We ran PBEsol on diffusion of the Ge<sub>Ni</sub>-V<sub>Ni</sub> complex in MnP-type NiSi (path: the lowest for long-range travel along one line) (remark: not checked against measurements) and found that its migration barrier is 2.32 eV. When one He atom in Al<sub>2</sub>SiO<sub>5</sub> with an amorphous structure (at one cell's bottleneck, in a ring of 3 Al, 3 Si and 6 O atoms, centred 1.84 Å from the nearest atom of the undisturbed glass, closest contact He to O 2.15 Å) is calculated with r2SCAN+rVV10 (remark: not checked against measurements; a learned potential made the glass), the barrier to permeation (highest point of the easiest path through the glass, relative to the free gas) is 0.84 eV, the barrier to diffusion (highest point of the easiest path through the glass, relative to the lowest site) is 0.88 eV and the zero-point correction to the barrier to permeation is 0.07 eV. When the reaction Si2H6* → SiH3SiH2* + H* on Si-terminated CoSi2(111) precovered with 16.1 Si per nm² (1.12 nm² cell) is calculated with harmonic transition-state theory on rev-vdW-DF2 (remark: this method missed its lab check on clean surfaces' barriers), the log10 of the forward rate constant in s⁻¹ (200 °C) is 7.0, the log10 of the forward rate constant in s⁻¹ (300 °C) is 7.9, the log10 of the forward rate constant in s⁻¹ (400 °C) is 8.5, the log10 of the backward rate constant in s⁻¹ (300 °C, per site at unit coverages) is 0.6 and the log10 of the reaction probability per collision from the gas (300 °C) is -4.4. We ran PBEsol on interstitial Cu in zinc-blende InP in F-43m (charge +1) (remark: rough, as an atom is too loosely held to be harmonic) and found that its stretching force constant between Cu and P (the 3 nearest P) is 2.2 eV/Å², its stretching force constant between Cu and In (the 3 nearest In) is 1.8 eV/Å², its stretching force constant between Cu and P (the 4th nearest P) is -0.4 eV/Å² and its stretching force constant between Cu and In (the 4th to 6th nearest In) is 0.4 eV/Å². We ran rev-vdW-DF2 on the reaction Zn(C2H5)(dmap)* → Zn(dmap)* + C2H5* on Cu(111) (dmap: 1-dimethylamino-2-propoxide) and found that its Zn-C distance in the transition state (breaking bond) is 2.46 Å, its magnitude of the transition state's imaginary frequency (rigid slab) is 115 cm-1, its net Bader charge on the adsorbate in the transition state is -0.09 e and its zero-point correction to the forward barrier is -0.01 eV. When F on O's site in amorphous InGaZnO4 of low density (5.24 g/cm³) (at an O site originally bonded to Ga at 1.80 Å, Ga at 1.87 Å, Zn at 1.95 Å, Fermi level at the conduction band minimum, against ½F2 and ½O2) is calculated with HSE06 (remark: a learned potential made the glass; not checked against measurements; one site in one model), the formation energy (charge +1) is -0.63 eV. We ran HSE06 ΔSCF on r2SCAN+rVV10 geometries on an N atom (in NH2; bonded to 2 H, and to O of the surface; accepting an H bond from O) of reacted NH (turned into NH2 (with H from the slab, on O)) on a-SiO<sub>2</sub> with OH coverage of 4.1 nm⁻² (coverage 0.69 per nm²) (remark: not checked against measurements; one small patch, and a learned potential made the glass; the surface is metastable, as it has a lower form; other products may be lower) and found that its core-level N 1s binding-energy shift (relative to N bonded to 3 H in gaseous NH3) is 1.62 eV. We ran detailed balance with unit sticking on r2SCAN+rVV10//rev-vdW-DF2 on MoBr<sub>4</sub> on Mo(321) (remark: the same calculation in rev-vdW-DF2 missed its lab check on binding energies) and found that its log10 of the desorption rate constant in s⁻¹ (200 °C) is -54.6, its log10 of the desorption rate constant in s⁻¹ (300 °C) is -42.0 and its log10 of the desorption rate constant in s⁻¹ (400 °C) is -33.1. We ran r2SCAN on diffusion of the N<sub>O</sub>-V<sub>O</sub> complex in rutile SnO<sub>2</sub> in P4<sub>2</sub>/mnm (path: the lowest for long-range travel along one line, charge +1) (remark: not checked against measurements) and found that its migration barrier is 1.99 eV. When a hole-induced peroxide defect (self-trapped holes, net charge +2) in amorphous In-Ga-Zn oxide of atomic ratio In:Ga:Zn = 2:1:2 (on atoms within a few Å of an O site at the top of the valence band, originally bonded to Zn at 1.85 Å, Zn at 1.90 Å, In at 2.11 Å, Fermi level at the conduction band minimum, against the perfect film) is calculated with DD-PBE0 (remark: a learned potential made the glass; not checked against measurements, and a related check on crystals missed; one site in one model), the formation energy (charge +2) is 3.17 eV. When the reactant complex of the gas-phase protolysis WOCl4 + (CH3)2NNH2 → WO(CH3N(CH3)NH)Cl3 + HCl (singlet) is calculated with ωB97X-D3(BJ), the entropy at 298 K and 1 bar relative to the separated reactants is -173.4 J/(mol K) and the total Hirshfeld charge on the first reactant's atoms is -0.17 e. When a free-standing (100) slab of monoclinic (P21/c) HfO<sub>2</sub> with 8 cation layers (bare) is calculated with r2SCAN+rVV10 (remark: not checked against measurements), the mean cation Bader charge in cation layer 1 (counted from the surface, mean of both faces) is 2.57 e, the mean cation Bader charge in cation layer 2 (counted from the surface, mean of both faces) is 2.64 e, the mean cation Bader charge in cation layer 3 (counted from the surface, mean of both faces) is 2.65 e and the mean cation Bader charge in cation layer 4 (counted from the surface, mean of both faces) is 2.65 e. We ran r2SCAN+rVV10 on the band of the Ge-Si stretch of SiH2 bonded to Ge and Si (mixed with the rock of SiH2 bonded to Ge and Si; rock of SiH3 bonded to Si; 2 modes per cell) at the reacting site after the step Si2H6(g) → Si2H5* + H* (at neighbouring atoms of two dimers in one row (bare Si and bare Ge)) on pristine Si(001)(2×1) (2.4 nm² cell) (remark: the product may have lower forms) and found that its harmonic wavenumber (intensity-weighted mean) is 334 cm-1 and its harmonic wavenumber with D in place of H is 288 cm-1. When wurtzite AlN with 8.33% Gd on the cation sublattice ((0001) film at -1% biaxial strain, one quasi-random Al44Gd4N48 cell, uniform polarization reversal through the layered hexagonal structure) is calculated with PBEsol (remark: the same calculation in r2SCAN+rVV10 missed its lab check; real films switch at far lower fields), the intrinsic coercive field from the path's steepest slope (forward) is 37.1 MV/cm and the intrinsic coercive field from the path's steepest slope (backward) is 37.0 MV/cm. We ran PBE0-D3(BJ)//ωB97X-D3(BJ) on gaseous MnCp2 (remark: a ground state's spin is unsure) and found that its energy of the doublet relative to the sextet is 40.4 kJ/mol. When AlClI* -> AlCl* + I* on γ-TiAl(110) with Al termination is calculated with optB88-vdW//rev-vdW-DF2 (remark: the same calculation in rev-vdW-DF2 missed its lab check), the activation barrier from the adsorbed reactant is 0.21 eV. We ran ωB97M-V//ωB97X-D3(BJ) on gaseous AlEtCl⁻ (anion of: chloro(ethyl)aluminium) and found that its ground-state spin multiplicity is 1. We ran transition-state theory on r2SCAN+rVV10 on the reaction [C2H5O]* + Ru(EtCp)2 → EtCp* + [C2H5O]Ru(EtCp) (Ru(EtCp)2 = bis(ethylcyclopentadienyl)ruthenium) at a full inhibitor layer of ethanol (bound by EtOH + OH* → C2H5O* + H2O; 5.4 per nm²) on amorphous Al<sub>2</sub>O<sub>3</sub> with 7.2×10¹⁴ OH/cm² (1.11 nm² cell, gas at 10 Pa) (remark: not checked against measurements; from a constrained structure, not a true saddle; one patch of a glass that a learned potential made; the final products' energy is unknown; the slab has a lower form; with estimated vibrations) and found that its log10 of the net rate per site in s⁻¹, ignoring competing reactions (150 °C) is -52.6, its log10 of the net rate per site in s⁻¹, ignoring competing reactions (250 °C) is -43.0 and its log10 of the net rate per site in s⁻¹, ignoring competing reactions (350 °C) is -36.5. We ran ωB97M-V/SMD//B3LYP-D4 with 12 explicit outer waters on the dissociation equilibrium [ZrF(OH)(H<sub>2</sub>O)<sub>6</sub>]²⁺ ⇄ H⁺ + [ZrF(OH)<sub>2</sub>(H<sub>2</sub>O)<sub>4</sub>]⁺ + H<sub>2</sub>O in aqueous medium (remark: this method missed its lab check; the method's mean absolute error on like measurements is 1.6 log units) and found that its pKa at 25 °C is 4.4 and its standard Gibbs energy of reaction at 25 °C is 24.9 kJ/mol. We ran r2SCAN-D4//ωB97X-D3(BJ) on gaseous WOBr3⁻ (triplet, anion of: tribromooxotungsten) (remark: the singlet is spin-contaminated, so the true gap is probably about twice this) and found that its electronic energy of the singlet relative to the triplet is 0.17 eV. We ran r2SCAN+rVV10 on the reaction Si-O + HF → Si-F + H-O of one molecule with one Si-O bond in BPSG with an atomic ratio B:P:Si = 3:2:14 (modeled as Si<sub>28</sub>B<sub>6</sub>P<sub>4</sub>O<sub>75</sub>) (at one 1.62 Å bond picked as typical, with the attacked Si bonded to 4 O, and the leaving O to 2 Si at an angle of 143° to the bond, with the molecule beside it, before it reacts) (remark: the glass is a bond-switching model) and found that its Bader charge of the attacked Si is 3.28 e, its Bader charge of the leaving O is -1.63 e, its Bader charge of the molecule's F is -0.79 e and its Bader charge of the transferred H is 0.76 e. When the sulfur-sodium pair (S<sub>O</sub>–Na<sub>Zn</sub>) in wurtzite ZnO (charge +3, atom: S with 2 O at 1.63 Å, 1 Zn at 2.38 Å and 1 Na at 2.65 Å, part of the defect) is calculated with r2SCAN, the Bader charge of S (ground state) is 1.08 e. When an O atom (bonded to 3 Ga; 2.91 Å from the defect) at interstitial H (charge -1; as a hydroxyl; nearest metals Ga at 2.4 Å, Ga at 2.7 Å, In at 2.7 Å, Ga at 2.9 Å and Ga at 3.6 Å) in amorphous In-Ga oxide (In:Ga = 1:5) is calculated with r2SCAN (remark: not checked against measurements; a learned potential made the glass; metals trap two of the electrons, and in HSE06 such forms are almost never as stable as charge +1; includes a lasting rearrangement of the glass; without the cell's charged background, about 0.2 eV higher per unit of positive charge; with the core hole its sign may differ), the initial-state O 1s binding-energy shift (relative to its element's mean in the defect-free film) is -0.52 eV and the initial-state O 1s binding-energy shift (relative to the same atom without the defect) is -0.33 eV. When gaseous MoH(CO)⁺ (quintet, cation of: carbonylhydridomolybdenum) is calculated with ωB97X-D3(BJ), the zero-point energy is 0.349 eV.